Calculated properties

r2SCAN+rVV10 run on amorphous SiO2 with 4.1 OH per nm², carrying the product of O-H* + Ru(EtCp)(dmpd) → O-Ru(EtCp)* + Hdmpd, H2 adsorbed, surface cell area 1.45 nm² (remark: one patch of a glass that a learned potential made; the precursor's own reaction is doubtful; the slab has a lower form) finished: adsorption-induced dipole moment per cell, positive if its positive end points away from the surface = 0.12 e Å, vibrational zero-point term in the adsorption energy = 0.15 eV, adsorption entropy from harmonic vibrational frequencies at 250 °C and 1 bar = -121 J/(mol K)
r2SCAN+rVV10 run on (0001) surface of β-Si3N4 with 6.0 OH and 6.0 NH groups per square nanometre, bis(tert-butylimido)bis(dimethylamido)molybdenum adsorbed, surface cell area 1.50 nm² (remark: the slab has a lower form) finished: adsorption-induced dipole moment per cell, positive if its positive end points away from the surface = 0.94 e Å, vibrational zero-point term in the adsorption energy = 0.03 eV, adsorption entropy from harmonic vibrational frequencies at 250 °C and 1 bar = -238 J/(mol K)